Computed values

According to LDA, Fe$_4$P (space group Pm-3m, No. 221) has a net spin moment of 1.8 μB per atom.
According to GGA-PBEsol, TiPtNi2Si4 (space group Pm) has a formation energy per atom of -0.6 eV/atom.
At the PET-OMat-S (machine-learned potential) level, ordered Zr$_{0.5}$Ti$_{0.5}$S$_2$ (space group P-4m2, No. 115) (under 16 GPa pressure) shows an atomic volume of 17 Å³/atom.
According to r²SCAN, LaYGa2O6 (space group I-42m) has an atomic volume of 11 Å³/atom.
According to MS2, cubic lanthanum aluminum oxide (space group Pm-3m, No. 221) (under uniaxial strain of -3% in the [001] direction, other dimensions fixed) has a strain energy of 12.60 meV per atom and a uniaxial tensile stress (negative in compression) of -12.55 GPa.
At the GGA-PBEsol level, Ba$_2$O$_6$TaZr (space group P4/mmm, No. 123) (constrained to the Ba$_2$TaRuO$_6$ lattice) shows an electronic DOS in a window of about ±0.2 eV centered on the Fermi energy of 0.170 states/eV per atom.
According to MS2, HfMo$_2$N$_4$W (space group P3m1, No. 156) has an electronic DOS in a window of about ±0.2 eV centered on the Fermi energy of 0.352 states/eV per atom.
At the PBE+D3(BJ) level, ordered Bi$_2$Se$_{1.5}$Te$_{1.5}$ (space group P2/m, No. 10) shows a calculated energy gap of 0.2 eV.
At the rev-vdW-DF2 level, CuH$_6$MgSn$_2$ (space group Amm2, No. 38) shows a lattice constant a of 6.026 Å, a lattice parameter b of 3.292 Å, a c-axis length of 13.77 Å, a ρ$_{calc}$ of 4.027 g/cm^3 and a ⟨d$_{NN}$⟩ of 1.610 Å.
At the MACE-MPA-0 (machine-learned potential) level, TiCo3O6 (space group R3) shows a frequency of the lowest Γ-point optical mode (negative values denote imaginary frequencies) of 93.80 cm-1.
According to rigid-ion Morse (force field), Sn3GeO8 (space group C2/m) (-4.5% uniaxial strain along [100], other dimensions held) has a strain energy of 24.37 meV per atom and a uniaxial tensile stress (negative in compression) of -15.83 GPa.
At the WC level, Li$_2$OSe (space group P6$_3$mc, No. 186) shows an atomic volume of 13 Å³/atom.
According to LDA, ordered Ta$_{0.5}$Nb$_{0.5}$O$_2$ (space group Cmmm, No. 65) (remark: doubtful: it includes the strain energy of another functional's geometry) has a formation energy per atom of -2.9 eV/atom.
According to optB88-vdW, ordered In$_{0.5}$Ga$_{0.5}$P$_{0.5}$As$_{0.5}$ (space group Pm, No. 6) has an atomic volume of 25 Å³/atom.
According to r²SCAN, AlInMgO$_4$ (space group R3m, No. 160) has a formation energy per atom of -2.7 eV/atom.
According to PBE+D3(BJ), AsClTa (space group R3m, No. 160) (shear strain of +3.6% between the [1-100] and [0001] directions) has a ⟨d$_{NN}$⟩ of 2.576 Å, a d$_{min}$(Cl–first shell) of 2.508 Å and a longest Cl bond length in the first coordination shell of 2.512 Å.
According to EAM (force field), ordered W$_{0.75}$Mo$_{0.25}$Fe$_2$ (space group P3m1, No. 156) (+2% equibiaxial strain in (10-10), other strain components zero) has a strain energy of 17.25 meV per atom and a ⟨σ$_∥$⟩ (tension positive) of 10.43 GPa.
At the rev-vdW-DF2 level, SSe$_5$ (space group P1, No. 1) (remark: doubtful) shows a directional harmonic mean hole mass ⟨1/m$_h$*⟩⁻¹ of 0.287 m0.
According to GGA-PBE, Ba3IrMn2O9 (space group R3m) (remark: doubtful) has an electronic DOS in a window of about ±0.4 eV centered on the Fermi energy of 0.303 states/eV per atom and a spin polarization near the Fermi level of -44.58 %.
At the GGA-PBEsol level, ordered Ga$_{0.25}$Al$_{0.75}$P$_{0.75}$As$_{0.25}$ (space group R3m, No. 160) (uniaxially strained by +2% along [0001]) shows an electron effective mass of 0.33 m0.
At the r²SCAN level, As$_5$GaSb$_4$ (space group Cm, No. 8) shows a formation energy per atom of 0.0 eV/atom.
According to GGA-PBE, HfZrTiN3 (space group Imm2) (-3% biaxial strain in the (001) plane) has an atomic volume of 11 Å³/atom.
According to GGA-PBEsol, HfO$_4$V (space group P-42$_1$m, No. 113) (ε$_{biax}$ = -1% in the (001) plane) has an atomic volume of 11 Å³/atom.
According to GGA-PBEsol, K (space group Fm-3m) has an energy relative to bcc of -2.39 meV per atom.